1. KNaPd4O6 in R3m: PBE energy of mixing from KPd2O3 and NaPd2O3 in the R-3m structure 11.65 meV/atom